First-principles data

compound, case, functional, remark, result
"Si(100)-(2×1), with one H on each dimer atom", "etch step (*Si)2(*SiH)GeF + HF(g) → (*Si)2GeF2 + *SiH2 (HF breaking the Ge-Si dimer bond; Ge in place of the reacting Si atom), 1.18 nm² cell", transition-state theory on RPBE//r²SCAN+rVV10, r2SCAN+rVV10 missed its lab check on barriers, "log10 of the rate of crossing the barrier in s⁻¹ (from the gas at 1 Torr, per free site, 25 °C) -19.6; log10 of the rate of crossing the barrier in s⁻¹ (from the gas at 1 Torr, per free site, 250 °C) -9.8; log10 of the rate of crossing the barrier in s⁻¹ (from the gas at 1 Torr, per free site, 600 °C) -4.5; log10 of the rate constant of crossing the barrier in s⁻¹ (from the adsorbed state, 25 °C) -12.1"
fluorine-terminated (0001) surface of α-quartz SiO2 (9.7 F atoms per nm²), "etch step (*O)2SiF2 + H2O(g) → (*O)SiF2(OH) + *OH (H2O breaking the Si-O back bond), cell area 1.44 nm²", transition-state theory on HSE06-D3(BJ)//r²SCAN+rVV10 with a CCSD(T) cluster correction, r2SCAN+rVV10 missed its lab check on barriers; a higher saddle may lie on the way, "log10 of the rate of crossing the barrier in s⁻¹ (from the gas at 1 Torr, per free site, 25 °C) -15.8; log10 of the rate of crossing the barrier in s⁻¹ (from the gas at 1 Torr, per free site, 250 °C) -8.2; log10 of the rate of crossing the barrier in s⁻¹ (from the gas at 1 Torr, per free site, 600 °C) -4.1; log10 of the rate constant of crossing the barrier in s⁻¹ (from the adsorbed state, 25 °C) -10.0; log10 of the rate constant of crossing the barrier in s⁻¹ (from the adsorbed state, 250 °C) -1.0"